{"compound": "HfZrO₄", "space_group": "Pc, no. 7", "system": "pair made of W incorporated on the Hf sublattice and La incorporated on the Zr sublattice, polar orthorhombic phase, Hf and Zr in alternate (001) planes, charge -2, spin 3/2, about C1 symmetry, nucleus: Hf with 7 O at 2.04 to 2.25 Å, 3.41 Å from the atom with the most spin", "method": "PBEsol on HSE06 geometries", "Voronoi atomic spin population ρ [electrons]": 0.016}
{"compound": "α-Al₂O₃", "space_group": "R3̄c, no. 167", "system": "pair made of a native O interstitial and Si incorporated on the Al sublattice, charge 0, spin 1/2, about C1 symmetry, nucleus: Si with 6 O at 1.70 to 1.95 Å, part of the defect, 3.72 Å from the atom with the most spin", "method": "DD-PBE0 on HSE06 geometries", "remark": "this charge is never the stable one", "Voronoi atomic spin population ρ [electrons]": 0.004}
{"compound": "gaseous SnCl4(NHMe2)", "system": "name: tetrachloro(dimethylamine)tin", "method": "binary-encounter-Bethe (BEB) theory on G0W0 levels//ωB97X-D3(BJ)", "remark": "this method missed its lab check", "maximum total electron-impact ionization cross section [Å²]": 25.7}
{"compound": "Co2Si", "space_group": "Pnma", "system": "randomly placed Co vacancies, 6.2 per 100 lattice sites, or 9% of the Co sites, begun with parallel moments", "method": "DFT (PBEsol)", "shortest Si–Si distance [Å]": 2.68, "d_min(Si–Co) [Å]": 2.19, "shortest Co–Co distance [Å]": 2.38}